{"compound": "CuCaBa", "space_group": "No. 129", "system": "at the lattice parameters of BaCaZn", "method": "HSEsol+SOC", "density of states within about 0.2 eV of the Fermi energy [states/eV per atom]": 0.785}
{"compound": "ZnNiRhLa", "space_group": "No. 160", "method": "DFT-PBEsol", "density of states within about 0.2 eV of the Fermi energy [states/eV per atom]": 0.594, "mean carrier speed at the Fermi energy [10⁵ m/s]": 4.267, "G_VRH [GPa]": 31.79, "polycrystalline Young's modulus (Hill) [GPa]": 83.24, "elastic tensor component C11 [GPa]": 136.0, "elastic tensor component C12 [GPa]": 27.44}
{"compound": "Ag2Hf", "space_group": "No. 191", "method": "N12", "density of states within about 0.2 eV of the Fermi energy [states/eV per atom]": 0.627, "mean carrier speed at the Fermi energy [10⁵ m/s]": 5.168, "G_VRH [GPa]": 48.96, "polycrystalline Young's modulus (Hill) [GPa]": 129.2, "elastic tensor component C11 [GPa]": 206.5, "elastic tensor component C12 [GPa]": 95.95}
{"compound": "Nb2YGe2", "space_group": "No. 139", "system": "at the lattice parameters of YV2Ge2", "method": "WC", "density of states within about 0.2 eV of the Fermi energy [states/eV per atom]": 0.306}
{"compound": "Hf3SSe4Te", "space_group": "No. 156", "method": "LDA+SOC", "density of states within about 0.2 eV of the Fermi energy [states/eV per atom]": 0.188}
{"compound": "Si3C", "space_group": "No. 31", "system": "(100) biaxial strain, ε = -1.5%", "method": "DFT-r2SCAN", "density of states within about 0.2 eV of the Fermi energy [states/eV per atom]": 0.052, "E_strain [meV per atom]": 7.436, "avg. in-plane stress (+ = tension) [GPa]": -5.476}
{"compound": "NbTi2Si2", "space_group": "No. 127", "system": "-3% strain applied along the [110] axis", "method": "r²SCAN+SOC", "density of states within about 0.2 eV of the Fermi energy [states/eV per atom]": 0.447, "E_strain [meV per atom]": 12.63, "axial stress under uniaxial loading (tensile positive) [GPa]": -8.879}
{"compound": "NiWTi2", "space_group": "No. 225", "system": "uniaxially strained by +1.5% along [001], zero transverse strain", "method": "DFT (LDA)", "density of states within about 0.2 eV of the Fermi energy [states/eV per atom]": 0.494, "mean carrier speed at the Fermi energy [10⁵ m/s]": 3.135, "E_strain [meV per atom]": 2.965, "axial stress under uniaxial loading (tensile positive) [GPa]": 4.648}
{"compound": "AuF2", "space_group": "Cmce", "system": "+2% uniaxial strain along [001], other dimensions held", "method": "rVV10", "density of states within about 0.2 eV of the Fermi energy [states/eV per atom]": 0.522, "E_strain [meV per atom]": 1.098, "axial stress under uniaxial loading (tensile positive) [GPa]": 1.121}
{"compound": "SnAuSb2", "space_group": "No. 65", "system": "under 1 GPa pressure", "method": "DFT-r2SCAN", "density of states within about 0.2 eV of the Fermi energy [states/eV per atom]": 0.425, "mean carrier speed at the Fermi energy [10⁵ m/s]": 9.769}
{"compound": "AlTa2C", "space_group": "No. 160", "method": "SCAN", "density of states within about 0.2 eV of the Fermi energy [states/eV per atom]": 0.305, "mean carrier speed at the Fermi energy [10⁵ m/s]": 6.143}
{"compound": "InCuTiMg", "space_group": "No. 99", "method": "DFT-HSE06", "density of states within about 0.2 eV of the Fermi energy [states/eV per atom]": 0.521, "mean carrier speed at the Fermi energy [10⁵ m/s]": 4.127}
{"compound": "AuNi2CuN", "space_group": "No. 123", "method": "LDA (VWN)", "density of states within about 0.2 eV of the Fermi energy [states/eV per atom]": 0.532}
{"compound": "Nb5Pt", "space_group": "Cmmm", "method": "WC", "density of states within about 0.2 eV of the Fermi energy [states/eV per atom]": 0.790}
{"compound": "InAgPt2", "space_group": "No. 123", "method": "MS1", "density of states within about 0.2 eV of the Fermi energy [states/eV per atom]": 0.232, "mean carrier speed at the Fermi energy [10⁵ m/s]": 6.117}
{"compound": "RhV4", "space_group": "No. 87", "method": "DFT-PBEsol", "density of states within about 0.2 eV of the Fermi energy [states/eV per atom]": 0.734, "G_VRH [GPa]": 90.79, "polycrystalline Young's modulus (Hill) [GPa]": 240.2, "elastic tensor component C11 [GPa]": 352.8, "elastic tensor component C12 [GPa]": 178.4, "elastic tensor component C13 [GPa]": 155.2}